formula; space group; case; functional; result
ordered W₀.₅Mo₀.₅O₃; P4/mmm, tetragonal; P = 10 GPa; DFT (PBE); DOS near EF (about ±0.2 eV) 0.057 states/eV per atom
ordered Sc₀.₅In₀.₅N; R3̄m, rhombohedral; -; DFT (PBEsol); electron band mass 0.71 mₑ